Calculated properties

compound  space group  case  method  remark  result  measured
ordered Sn0.5Si0.5O2  P2  -  MACE-MPA-0 (machine-learned potential)  -  volume 15.9 Å³/atom  -
matlockite-type SrFBr  -  (100) facet, 10.4 Å film  PBEsol  -  electron affinity 1.56 eV  -
HfSe2  P-3m1  under -0.75% of biaxial strain in the (0001) plane  PBE+D3(BJ)  -  lattice constant a 3.687 Å; lattice constant c 6.096 Å  unstrained HfSe2 (CdI2 type, P-3m1): a = 3.748 Å
In2PAs  I-42d  (110) surface, 4.3 Å film  r²SCAN  -  ionization energy 5.46 eV  -
perovskite BaZrS3  -  (001) facet, 3.5 Å film  HSE06@PBE  -  ionization energy 5.31 eV  -
B1 YN  -  (001) facet, 9.7 Å film  LDA  doubtful: it includes the strain energy of another functional's geometry  surface energy 1.27 J/m2  -
FeNiB2  Pmn2_1  (010) facet, 5.1 Å film  PBEsol  -  work function 4.60 eV  -
γ-TiAl  P4/mmm  (110) surface, 6.0 Å film  SevenNet-l3i5 (machine-learned potential)  -  surface energy 1.51 J/m2  -
TaMoN2  P-3m1  P substituting for N (site 2 of 2), 4.17% P  PBEsol  -  density of states within about 0.4 eV of the Fermi level 0.416 states/eV per atom  -
RhTaO4  I41md  -  PBEsol  -  formation energy -2.04 eV/atom  -
Ga4AlSb5  R3m  (11-20) surface, 8.7 Å film  PBEsol  -  mean distance to the nearest neighbour 2.641 Å; distance between the film's outermost nuclei 7.181 Å; shortest distance between two atoms 2.627 Å  -
ferroelectric LiNbO3  -  -  PBEsol  -  hole mass (harmonic mean over directions) 1.874 m_e  -
ordered Sn0.5Ge1.5SiN4  Pm  neutral Sn-on-Si antisite (Sn_Si) (site 2 of 2), 42-atom cell  r²SCAN  -  calculated widest gap near the Fermi level 2.654 eV; calculated gap between filled and empty levels 2.654 eV  -
Ti2Sn3S10  C2/m  nanosheet, 2 layers  vdW-DF-cx  -  ionization energy 6.42 eV  -
TaMo  Cmmm  W-on-Ta substitution (W_Ta), 1 in 16  PET-OMat-S (machine-learned potential)  -  substitution energy -0.04 eV  -
ordered In0.8Al0.2N  C2/m  -  PBE+D3(BJ)  -  mean electron effective mass 0.11 m_e  -
4H-ZnS  P63mc  In substituting for Zn (site 1 of 2), 25% In  PBEsol  -  calculated widest gap near the Fermi level 0.551 eV; calculated gap between filled and empty levels 0.000 eV  undoped ZnS (4H, P63mc): band gap 3.85 eV
H2MnO2  -  neutral Mn vacancy (V_Mn) in a sheet, 35-atom cell, from the pure elements  RPBE  not the ground state  formation energy 0.94 eV  -
Nb2VSnO8  Imm2  -  r²SCAN  -  calculated band gap 0.00 eV  -
ordered Sn0.25Si0.25Ge0.5  R3m  (11-20) facet, 6.2 Å film, hydrogen-capped  PBEsol  -  electron affinity 3.42 eV  -
MnP-type NiSi  Pnma  (001) surface, 8.3 Å film  PBEsol  -  density of states within about 0.2 eV of the Fermi level 0.497 states/eV per atom  -
YGa3  P6_3/mmc  (0001) facet, 9.0 Å film  PBE  doubtful  density of states within about 0.2 eV of the Fermi level 0.698 states/eV per atom  -
WMnCo2P2  Pmn2_1  -  PBEsol  -  net magnetic moment 0.52 μB/atom  -
cubic SrF2  Fm-3m  (111) facet, 13.3 Å film  PBE+D4  doubtful: it includes the strain energy of another functional's geometry  surface energy 0.41 J/m2  surface energy 0.356 J/m² (single crystal, (111) face, cleavage)